DFT results

1. ordered Hf0.2Zr0.8 in Immm, No. 71, +2% biaxial strain in the (010) plane, other dimensions held: r2SCAN (remark: without LO-TO splitting) top optical phonon 162 cm⁻¹
2. CdZn3S2Te2 in Pm, No. 6: B1WC calculated band gap 1.34 eV
3. SrAlSi2 in P-3m1, No. 164: SevenNet-l3i5 (machine-learned potential) elastic constant C44 24.60 GPa, Poisson's ratio (Hill average) 0.342, longitudinal speed of sound in a polycrystal 5.371 km/s, transverse speed of sound in a polycrystal 2.630 km/s, elastic Debye temperature 309.0 K
4. Ca2Ti2SnO8 in C2/m, No. 12: rigid-ion Morse (force field) volume 13.1 Å³ per atom
5. FePtNi in I4mm: LDA volume 12.1 Å³ per atom
6. RuPt2 in I4/mmm, No. 139: r2SCAN volume 15.0 Å³ per atom
7. LaYAgAl in P4mm, No. 99: LDA density of states within about 0.2 eV of the Fermi level 0.764 states/eV per atom, mean Fermi velocity 3.034 10⁵ m/s
8. CaSiTeO6 in P-6c2, No. 188, +4.5% uniaxial strain along [0001]: revM06 calculated band gap 7.51 eV
9. PdCl4 in I4_1md, No. 109: HSE06 (remark: doubtful) calculated smallest direct gap 1.290 eV
10. ScSbNi2O6 in R3: HSE06 (remark: not the ground state) volume 10.8 Å³ per atom
11. Hg2Zn3Se2Te3 in R3m, on the lattice of Cd2Zn3Se2Te3: r2SCAN mean distance to the nearest neighbour 2.588 Å, mean distance from the Hg site to its 4 nearest neighbours 2.745 Å
12. Fe2AuC in C2/m, No. 12: rev-vdW-DF2 density of states within about 0.4 eV of the Fermi level 0.754 states/eV per atom, spin polarisation near the Fermi level -59.81 %, largest spin moment on one atom 1.690 μB
13. Pt3ZnO6 in Cmmm, No. 65: PBEsol calculated band gap 0.39 eV
14. Ag2RbPS4 in I-42m, No. 121: r2SCAN hole mass (harmonic mean over directions) 0.614 m_e
15. SnBrI3 in P21, at 1 GPa: HSE06+D3(BJ) volume 37.9 Å³ per atom
16. As4Se3 in R-3m, at 1.5 GPa: LDA volume 20.7 Å³ per atom
17. ordered Hg0.5Zn0.5S in Pna2_1, No. 33, +2% biaxial strain in the (001) plane: HSE06 longest distance from Zn to its first shell of neighbours 2.389 Å, strain normal to the (001) plane -1.385 %
18. La2YScO8 in Cm, No. 8: r2SCAN+D3(BJ) energy of formation -3.14 eV per atom
19. TiPtSi in F-43m, +1% biaxial strain in the (110) plane: PET-MAD-S 1.6 (machine-learned potential) energy relative to the unstrained cell 3.330 meV/atom, mean in-plane stress, positive in tension 3.040 GPa
20. MgZn3Se2Te2 in P3m1, No. 156: vdW-DF2 shear modulus (Hill average) 17.52 GPa, Young's modulus (Hill average) 45.50 GPa, elastic constant C11 61.32 GPa, elastic constant C12 27.49 GPa, elastic constant C13 20.81 GPa
21. LiFeBr4 in I-4, No. 82: PBEsol elastic constant C33 11.49 GPa, elastic constant C44 5.02 GPa, largest spin moment on one atom 3.662 μB, Poisson's ratio (Hill average) 0.263, longitudinal speed of sound in a polycrystal 1.696 km/s, transverse speed of sound in a polycrystal 0.961 km/s
22. Co2NiIn3 in C2/m, No. 12: PBEsol mean distance from the In site to its first shell of neighbours 2.839 Å
23. ordered InP0.8Sb0.2 in R3m, No. 160: PBEsol energy of formation -0.15 eV per atom
24. Mg2Al2Te4Se in P-3m1, +1% uniaxial strain along [1-100], other dimensions held: vdW-DF2 (remark: without LO-TO splitting) top optical phonon 366 cm⁻¹